β-Si3N4(0001) with 6.0 NH2 and 6.0 NH per nm², surface N atom (bonded to 2 H and Si, and to Si of the adsorbate; level with the adsorbate-free surface's top heavy atom) beside intact adsorbed SiF4, coverage 0.67 per nm²; r2SCAN ΔSCF on r2SCAN+rVV10 geometries (remark: its lab check passed, but had no case like this); core-level N 1s binding energy (from the vacuum level of the adsorbate-free surface, calibrated to one measured line): 403.90 eV; core-level N 1s binding-energy shift (relative to the substrate's own line): 3.48 eV; initial-state part of the N 1s shift (relative to the substrate's own line): 2.55 eV; final-state (screening) part of the N 1s shift (relative to the substrate's own line): 0.93 eV
dehydrated amorphous SiO2 with strained, exposed Si sites and 1.4 free OH/nm², N atom (in C2H6N; bonded to 2 C, and to Si of the surface) of reacted SiH(NMe2)3 (split into C4H13N2Si (on O) and C2H6N (on Si)), surface concentration Γ = 0.69 nm⁻²; HSE06 ΔSCF on r2SCAN+rVV10 geometries (remark: its lab check passed, but had no case like this; one small patch, and a learned potential made the glass; the surface is metastable, as it has a lower form; other products may be lower); core-level N 1s binding energy (from the vacuum level of the adsorbate-free surface, calibrated to one measured line): 404.53 eV